First-principles data

Crystal & Space group & Functional & Polycrystalline shear modulus in the Voigt-Reuss-Hill approximation [GPa] & Young's modulus E in the Hill approximation [GPa] & Voigt-Reuss-Hill Poisson ratio ν_VRH & Polycrystalline longitudinal elastic wave velocity vl [km/s] & S-wave velocity of the polycrystalline material [km/s] \\
\hline
Cu2TiS3 & C2/m & DFT (PBEsol) & 30.74 & 80.18 & 0.304 & 4.889 & 2.594 \\